First-principles data

Calculations on PtNi3SiGe3 in Pm (fixed CoNi3SiGe3 cell) with optB86b-vdW yield a density of states within about 0.2 eV of the Fermi level of 0.315 states/eV per atom.
With SevenNet-0 (machine-learned potential), we obtain for SrPbGe2O6 in P4/mmm (uniaxially strained by +2.25% along [001], zero transverse strain) an energy relative to the unstrained cell of 4.166 meV/atom and a uniaxial stress, positive in tension of 4.904 GPa.